At the r2SCAN+D3(BJ)-ATM level, rhombohedral K3AuS2 (R-3c) (remark: doubtful) shows a direction-averaged hole mass mh (harmonic mean) of 3.157 mₑ. According to HISS, rhombohedral Rb3YCl6 (R-3) (remark: doubtful) has a direction-averaged hole mass mh (harmonic mean) of 4.429 mₑ. At the optB88-vdW level, monoclinic InAl4GaN6 (Cm) shows a direction-averaged hole mass mh (harmonic mean) of 0.682 mₑ. At the PBEsol+D3(BJ) level, CaAl2S4 (R-3m) shows a direction-averaged hole mass mh (harmonic mean) of 0.748 mₑ.